* SiCl$_{3}$* → SiCl$_{2}$* + Cl* on the Si-terminated tetragonal WSi$_{2}$(112) surface: r2SCAN+rVV10//rev-vdW-DF2 (remark: the same calculation in rev-vdW-DF2 missed its lab check) forward activation barrier from the adsorbed reactant 0.26 eV